Simulation summary

crystal & space group & method & result \\
\hline
Cl$_{8}$CsHg$_{2}$Pu & P$\bar{1}$, No. 2 & r2SCAN+rVV10 shifted to the HSE06 gap & refractive index at long wavelengths 1.79; electronic permittivity 3.20; refractive index at 589 nm 1.83; birefringence at long wavelengths 0.146; birefringence at 589 nm 0.158; Abbe number 27 \\
CsCuP$_{2}$Rb$_{4}$ & P6$_{3}$/mmc, No. 194 & r2SCAN+rVV10 shifted to the HSE06 gap & refractive index at long wavelengths 2.41; electronic permittivity 5.82; refractive index at 589 nm 3.23; birefringence at long wavelengths 0.362; birefringence at 589 nm 0.720; onset of direct absorption at 1 per μm 1.54 eV \\
laurionite-type barium hydroxide iodide & - & r2SCAN shifted to the HSE06 gap+SOC & refractive index at long wavelengths 1.87; electronic permittivity 3.50; refractive index at 589 nm 1.92; birefringence at long wavelengths 0.037; birefringence at 589 nm 0.042; Abbe number 29 \\
C$_{8}$H$_{8}$N$_{2}$O$_{3}$ & P$\bar{1}$, No. 2 & r2SCAN+rVV10 shifted to the HSE06 gap & refractive index at long wavelengths 1.80; electronic permittivity 3.24; refractive index at 589 nm 1.86; birefringence at long wavelengths 0.543; birefringence at 589 nm 0.637; Abbe number 16 \\
KZnPuO5 & C2/c & r2SCAN shifted to the HSE06 gap & refractive index at long wavelengths 2.18; electronic permittivity 4.75; refractive index at 589 nm 2.35; birefringence at long wavelengths 0.032; birefringence at 589 nm 0.077; onset of direct absorption at 1 per μm 2.91 eV \\
Br$_{8}$Cu$_{2}$NaU & P$\bar{1}$, No. 2 & r2SCAN+U shifted to the HSE06 gap & refractive index at long wavelengths 2.04; electronic permittivity 4.17; refractive index at 589 nm 1.64; birefringence at long wavelengths 0.173; birefringence at 589 nm 0.540; onset of direct absorption at 1 per μm 1.42 eV \\
Cd$_{6}$GeO$_{8}$ & Fm$\bar{3}$m, No. 225 & r2SCAN shifted to the HSE06 gap & refractive index at long wavelengths 2.10; electronic permittivity 4.41; refractive index at 589 nm 2.20; onset of direct absorption at 1 per μm 2.87 eV; computed onset above band gap 1.44 eV; onset of direct absorption at 10 per μm 3.45 eV \\
KTlIrF6 & P-31c & r2SCAN shifted to the HSE06 gap & refractive index at long wavelengths 1.64; electronic permittivity 2.70; refractive index at 589 nm 1.81; birefringence at long wavelengths 0.044; birefringence at 589 nm 0.203; onset of direct absorption at 1 per μm 2.10 eV \\
Li3Cd2AuO6 & C2/m & r2SCAN shifted to the HSE06 gap & refractive index at long wavelengths 2.23; electronic permittivity 4.97; refractive index at 589 nm 2.34; birefringence at long wavelengths 0.059; birefringence at 589 nm 0.068; Abbe number 14 \\
CSeY$_{2}$ & R3m, No. 160 & r2SCAN shifted to the HSE06 gap & refractive index at long wavelengths 3.27; electronic permittivity 10.7; refractive index at 589 nm 3.30; birefringence at long wavelengths 0.070; birefringence at 589 nm 0.529; onset of direct absorption at 1 per μm 1.09 eV \\
manganous sulfate & Pnma, No. 62 & r2SCAN+U shifted to the HSE06 gap & refractive index at long wavelengths 1.66; electronic permittivity 2.74; refractive index at 589 nm 1.67; birefringence at long wavelengths 0.017; birefringence at 589 nm 0.017; Abbe number 66 \\
Gd2SiBr2 & P-3m1 & r2SCAN+rVV10 shifted to the HSE06 gap & refractive index at long wavelengths 3.73; electronic permittivity 13.9; refractive index at 589 nm 2.33; birefringence at long wavelengths 1.421; birefringence at 589 nm 1.678; onset of direct absorption at 1 per μm 0.66 eV \\
GePtS$_{4}$ & C2/m, No. 12 & r2SCAN+rVV10 shifted to the HSE06 gap & refractive index at long wavelengths 3.11; electronic permittivity 9.70; refractive index at 589 nm 3.67; birefringence at long wavelengths 0.359; birefringence at 589 nm 0.536; onset of direct absorption at 1 per μm 2.24 eV \\
InNbNi & F$\bar{4}$3m, No. 216 & r2SCAN shifted to the HSE06 gap & refractive index at long wavelengths 6.17; electronic permittivity 38.1; refractive index at 589 nm 4.36; onset of direct absorption at 1 per μm 0.21 eV; computed onset above band gap 0.11 eV; onset of direct absorption at 10 per μm 0.94 eV \\
CoFeO$_{6}$Sb & P$\bar{3}$1c, No. 163 & r2SCAN+U shifted to the HSE06 gap & refractive index at long wavelengths 2.54; electronic permittivity 6.48; refractive index at 589 nm 2.96; birefringence at long wavelengths 0.119; birefringence at 589 nm 0.058; onset of direct absorption at 1 per μm 1.99 eV \\
Cl$_{5}$MnPbRb & C2/c, No. 15 & r2SCAN+U+rVV10 shifted to the HSE06 gap & refractive index at long wavelengths 1.76; electronic permittivity 3.11; refractive index at 589 nm 1.81; birefringence at long wavelengths 0.030; birefringence at 589 nm 0.032; Abbe number 26 \\
C$_{14}$H$_{7}$Cl$_{2}$FN$_{2}$O$_{3}$ & P$\bar{1}$, No. 2 & r2SCAN+rVV10 shifted to the HSE06 gap & refractive index at long wavelengths 1.83; electronic permittivity 3.33; refractive index at 589 nm 1.90; birefringence at long wavelengths 0.292; birefringence at 589 nm 0.349; Abbe number 14 \\
Rb2MgMnCl6 & R-3m & r2SCAN+U+rVV10 shifted to the HSE06 gap & refractive index at long wavelengths 1.69; electronic permittivity 2.86; refractive index at 589 nm 1.71; birefringence at long wavelengths 0.008; birefringence at 589 nm 0.008; Abbe number 48 \\
C$_{12}$H$_{21}$NO & P2$_{1}$, No. 4 & r2SCAN+rVV10 shifted to the HSE06 gap & refractive index at long wavelengths 1.62; electronic permittivity 2.64; refractive index at 589 nm 1.64; birefringence at long wavelengths 0.056; birefringence at 589 nm 0.063; Abbe number 57 \\
BaF$_{8}$RuTl$_{2}$ & P2/m, No. 10 & r2SCAN shifted to the HSE06 gap & refractive index at long wavelengths 1.71; electronic permittivity 2.92; refractive index at 589 nm 1.74; birefringence at long wavelengths 0.088; birefringence at 589 nm 0.107; onset of direct absorption at 1 per μm 3.63 eV \\
AlCs$_{2}$H$_{6}$Rb & Fm$\bar{3}$m, No. 225 & r2SCAN shifted to the HSE06 gap & refractive index at long wavelengths 1.79; electronic permittivity 3.20; refractive index at 589 nm 1.83; Abbe number 25; onset of direct absorption at 1 per μm 4.66 eV; computed onset above band gap 0.80 eV \\
B$_{2}$O$_{10}$V$_{5}$ & P2$_{1}$2$_{1}$2, No. 18 & r2SCAN+U shifted to the HSE06 gap & refractive index at long wavelengths 2.14; electronic permittivity 4.59; refractive index at 589 nm 1.96; birefringence at long wavelengths 0.080; birefringence at 589 nm 0.999; onset of direct absorption at 1 per μm 1.71 eV \\
C$_{8}$H$_{12}$O$_{4}$S & P2$_{1}$, No. 4 & r2SCAN+rVV10 shifted to the HSE06 gap & refractive index at long wavelengths 1.63; electronic permittivity 2.67; refractive index at 589 nm 1.65; birefringence at long wavelengths 0.094; birefringence at 589 nm 0.099; Abbe number 58 \\
CuO$_{6}$Sr$_{2}$Ta & C2/m, No. 12 & r2SCAN shifted to the HSE06 gap & refractive index at long wavelengths 2.46; electronic permittivity 6.05; refractive index at 589 nm 3.25; birefringence at long wavelengths 0.610; birefringence at 589 nm 1.524; onset of direct absorption at 1 per μm 1.86 eV \\
Cl$_{6}$Mn$_{2}$Na & C2/m, No. 12 & r2SCAN+U shifted to the HSE06 gap & refractive index at long wavelengths 2.69; electronic permittivity 7.22; refractive index at 589 nm 2.04; birefringence at long wavelengths 1.789; birefringence at 589 nm 0.572; onset of direct absorption at 1 per μm 0.63 eV \\
LiTiSi2O6 & C2/c & r2SCAN+U shifted to the HSE06 gap & refractive index at long wavelengths 1.73; electronic permittivity 2.98; refractive index at 589 nm 1.76; birefringence at long wavelengths 0.026; birefringence at 589 nm 0.034; Abbe number 26 \\
Cs5GaBr6 & C2/m & r2SCAN+rVV10 shifted to the HSE06 gap & refractive index at long wavelengths 1.72; electronic permittivity 2.95; refractive index at 589 nm 1.76; birefringence at long wavelengths 0.003; birefringence at 589 nm 0.003; Abbe number 26 \\
ErI$_{6}$InTl$_{2}$ & R3, No. 146 & r2SCAN+rVV10 shifted to the HSE06 gap & refractive index at long wavelengths 2.22; electronic permittivity 4.91; refractive index at 589 nm 2.36; birefringence at long wavelengths 0.076; birefringence at 589 nm 0.094; Abbe number 11 \\
potassium tetrathioantimonate & I$\bar{4}$3m, No. 217 & r2SCAN+rVV10 shifted to the HSE06 gap & refractive index at long wavelengths 2.03; electronic permittivity 4.11; refractive index at 589 nm 2.11; Abbe number 15; onset of direct absorption at 1 per μm 3.65 eV; computed onset above band gap 0.28 eV \\
F$_{7}$K$_{3}$Se & P4/mbm, No. 127 & r2SCAN shifted to the HSE06 gap & refractive index at long wavelengths 1.56; electronic permittivity 2.44; refractive index at 589 nm 1.58; birefringence at long wavelengths 0.012; birefringence at 589 nm 0.011; Abbe number 36 \\
F$_{4}$RbRh & C2/c, No. 15 & r2SCAN shifted to the HSE06 gap & refractive index at long wavelengths 1.73; electronic permittivity 3.01; refractive index at 589 nm 1.80; birefringence at long wavelengths 0.098; birefringence at 589 nm 0.156; Abbe number 13 \\
CdCs$_{2}$O$_{7}$P$_{2}$ & Pnma, No. 62 & r2SCAN shifted to the HSE06 gap & refractive index at long wavelengths 1.58; electronic permittivity 2.50; refractive index at 589 nm 1.59; birefringence at long wavelengths 0.009; birefringence at 589 nm 0.009; Abbe number 66 \\